{"formula": "TiNi₂Al₉", "sg": "P1̄", "xc": "DFT (r2SCAN)", "remark": "doubtful: the cell and its end members may not have kept one structure", "energy of mixing from NiAl3 and TiAl3 in the C2/m structure [meV/atom]": 59.45}
{"formula": "Ti₂NiAl₉", "sg": "P1̄", "xc": "optB86b-vdW", "remark": "doubtful: it includes the strain energy of another functional's geometry", "energy of mixing from NiAl3 and TiAl3 in the C2/m structure [meV/atom]": 101.2}